crystal	symmetry	functional	result
As1 K1 Te3 Zn1	P21/m, monoclinic	r2SCAN+rVV10	shortest Zn–Te bond length 2.64 Å; shortest As–Te bond length 2.65 Å; shortest K–Te bond length 3.56 Å
Sn1 Tb1 Zn1	P63/mmc, hexagonal	r2SCAN	shortest Zn–Sn bond length 2.68 Å; shortest Tb–Zn bond length 2.95 Å; shortest Tb–Sn bond length 3.17 Å
Ag4 Ca2 La1	Immm, orthorhombic	r2SCAN	dNN(Ag–Ag) 2.73 Å; shortest Ca–Ag bond length 3.10 Å; shortest La–Ag bond length 3.34 Å
In1 Pd8 Sb2	C2/m, monoclinic	r2SCAN	shortest Pd–Sb bond length 2.62 Å; shortest Pd–In bond length 2.77 Å
In1 Pd1 Sc1 Zr1	P4mm, tetragonal	r2SCAN	shortest Sc–Pd bond length 2.77 Å; shortest Zr–Pd bond length 2.96 Å; shortest Zr–In bond length 3.11 Å
Ag1 La1 Pd4	F-43m, cubic	r2SCAN	dNN(Pd–Pd) 2.68 Å; shortest La–Pd bond length 3.16 Å; shortest Pd–Ag bond length 3.16 Å
Ba2Pd5P	I4mm	r2SCAN	shortest Pd–P bond length 2.34 Å; shortest Ba–Pd bond length 3.03 Å
Ba1 Cl6 Cs2 Cu2	C2/m, monoclinic	r2SCAN+rVV10	shortest Cu–Cl bond length 2.22 Å; shortest Ba–Cl bond length 3.00 Å; shortest Cs–Cl bond length 3.44 Å
N1 P1 Ti3	Cmcm, orthorhombic	r2SCAN	shortest Ti–N bond length 2.04 Å; shortest Ti–P bond length 2.46 Å
Ba2 S3 Y1	C2/m, monoclinic	r2SCAN+rVV10	shortest Y–S bond length 2.82 Å; shortest Ba–S bond length 3.04 Å
Au2 Bi1 Mg3	P4/mmm, tetragonal	r2SCAN	shortest Mg–Au bond length 2.82 Å; dNN(Bi–Bi) 3.33 Å
Ag1 F6 Li1 Pu1	P-31c, trigonal	r2SCAN+U	shortest Li–F bond length 2.04 Å; shortest Pu–F bond length 2.17 Å; shortest Ag–F bond length 2.45 Å
Ag4 Cl2 S1	P21/m, monoclinic	r2SCAN+rVV10	shortest Ag–S bond length 2.40 Å; shortest Ag–Cl bond length 2.44 Å
C6H2CaO4S	Pbcm, orthorhombic	r2SCAN+rVV10	shortest H–C bond length 1.08 Å; shortest C–O bond length 1.25 Å; dNN(C–C) 1.38 Å; shortest C–S bond length 1.71 Å; shortest Ca–O bond length 2.29 Å
O1 Os1 Sc3	Cmcm, orthorhombic	r2SCAN	shortest Sc–O bond length 2.17 Å; shortest Sc–Os bond length 2.70 Å
Ga1 Pt1	Pnma, orthorhombic	r2SCAN	shortest Pt–Ga bond length 2.55 Å